First-principles data

| compound | space group | case | theory | remark | result |
|---|---|---|---|---|---|
| CaSmCo3As2 | Pmma | - | GGA-PBE | - | volume 17.5 Å³ per atom |
| cubic strontium stannate | - | - | r2SCAN+D3(BJ) | doubtful: it includes the strain energy of another functional's geometry | E$_{f}$ -2.55 eV per atom |
| TiNi$_{2}$Sb | P6$_{3}$/mmc | - | r²SCAN | - | DOS within ~0.2 eV of E$_{F}$ 0.683 states/eV per atom |
| Li$_{2}$Ag | P6/mmm | - | GGA-PBEsol | - | DOS within ~0.2 eV of E$_{F}$ 0.342 states/eV per atom; ⟨v$_{F}$⟩ 7.846 10⁵ m/s; G$_{H}$ 14.99 GPa; VRH Young's modulus 39.67 GPa; C11 53.69 GPa; C12 26.27 GPa |
| calcite-type vanadium borate | - | - | GGA-PBEsol | - | DOS within ~0.2 eV of E$_{F}$ 0.413 states/eV per atom; degree of spin polarisation around E$_{F}$ 100 %; largest single-site spin moment (m$_{max}$) 1.558 μB |
| Li$_{4}$ScNbN$_{4}$ | P2/m | -1% strain applied along the [100] axis | PET-MAD-S 1.6 (machine-learned potential) | - | ΔE vs. the undeformed cell 0.578 meV atom⁻¹; σ (uniaxial, tension positive) -1.980 GPa |
| GaIn$_{2}$As$_{3}$ | P3m1 | - | r²SCAN | - | density ρ 5.454 g/cc; mean nearest-neighbour distance 2.547 Å; lattice parameter a 4.218 Å; lattice parameter c 10.36 Å; average distance from the In site to its 4 nearest neighbors 2.618 Å |
| BaFCl | F-43m | - | DFT-LDA | - | theoretical minimum direct band gap 5.817 eV |
| GeWO$_{5}$ | Amm2 | - | PET-OMAD-S (machine-learned potential) | - | volume 12.4 Å³ per atom |
| Ni2CuIn3 | Cmmm | on the lattice of Ni2AuIn3 | r²SCAN | - | mean nearest-neighbour distance 2.676 Å; average distance from the Cu site to its 10 nearest neighbors 2.728 Å |
| Ba$_{2}$SrZr$_{2}$SnO$_{9}$ | P3m1 | under biaxial strain of -1% in the (0001) plane | PBE0@PBE | - | theoretical minimum direct band gap 6.729 eV |
| rock-salt HfN | Fm-3m | +1.2% biaxial strain in the (111) plane | GGA-PBEsol | doubtful | ΔE vs. the undeformed cell 4.209 meV atom⁻¹ |